Computed values

OFR2 run on scheelite-type YVO4, -1.2% biaxial strain parallel to (100) (remark: doubtful) finished: mh* (harmonic average over directions) = 2.153 m0